Computed values

| Crystal | System | Method | Remark | Isotropic ⁶⁷Zn hyperfine coupling [MHz] | Principal ⁶⁷Zn hyperfine value (smallest in size) [MHz] | Principal ⁶⁷Zn hyperfine value (middle in size) [MHz] | Principal ⁶⁷Zn hyperfine value (largest in size) [MHz] |
|---|---|---|---|---|---|---|---|
| a-GaZnO (Ga:Zn = 1:5) | Zn atom (neighbours O at 1.88, 1.91 and 1.96 Å; nearest metal Zn at 2.99 Å; 2.03 Å from the defect) at an O vacancy (charge +1; the missing O was bonded to 1 Ga and 2 Zn; nearest metals Ga at 1.7 Å, Zn at 1.9 Å, Zn at 2.0 Å, Ga at 3.1 Å and Zn at 3.2 Å) | LAK on r2SCAN geometries | not checked against measurements; a learned potential made the glass; the isotropic part lacks core polarization; this form is never the stable one in HSE06 | 1.6 | -1.8 | -4.6 | 11.1 |
| low-density amorphous InGaZnO4 (5.53 g/cm³) | Zn atom (neighbours O at 1.89, 1.94, 2.07, 2.19 and 2.37 Å; nearest metal Ga at 2.92 Å; 3.93 Å from the defect) at interstitial H (charge 0; as H on metal; nearest metals Zn at 1.7 Å, Zn at 1.8 Å, Ga at 3.1 Å, Zn at 3.4 Å and Ga at 3.6 Å) | LAK on r2SCAN geometries | a learned potential made the glass; the structure isn't a minimum in HSE06; the isotropic part lacks core polarization; this form is never the stable one in HSE06 | -14.3 | -11.2 | -12.9 | -18.6 |